DFT results

With DFT (r2SCAN), we obtain for orthorhombic TlCuFe2Se2S2 (Ccc2) an enthalpy of formation of -0.49 eV/atom.

With r2SCAN+rVV10, we obtain for hexagonal BaMgAsF (P6_3mc) an enthalpy of formation of -2.29 eV/atom.

Calculations on Be2B2O5 (C2) with DFT (r2SCAN) yield an enthalpy of formation of -2.68 eV/atom.

Calculations on monoclinic Cu3Zn3In (P2_1/m) with DFT (r2SCAN) yield an enthalpy of formation of -0.08 eV/atom.

Calculations on triclinic MgMo2Se7 (P1) with r2SCAN+rVV10 yield an enthalpy of formation of -0.58 eV/atom.

Calculations on orthorhombic VWB (Pnma) with DFT (r2SCAN) yield an enthalpy of formation of -0.53 eV/atom.

Calculations on orthorhombic MoNi3As3 (Pbam) with r2SCAN+rVV10 yield an enthalpy of formation of -0.29 eV/atom.

Calculations on orthorhombic Sb2F5 (Cmmm) with r2SCAN+rVV10 yield an enthalpy of formation of -2.06 eV/atom.

With DFT (r2SCAN), we obtain for monoclinic Ta5C3 (C2/m) an enthalpy of formation of -0.64 eV/atom.

Calculations on orthorhombic ErFe3N4 (Pmn2_1) with DFT (r2SCAN) yield an enthalpy of formation of -0.57 eV/atom.

Calculations on orthorhombic InSn2Sb (Pmma) with r2SCAN+rVV10 yield an enthalpy of formation of -0.01 eV/atom.

Calculations on MoCoPd3P5 (P2) with r2SCAN+rVV10 yield an enthalpy of formation of -0.41 eV/atom.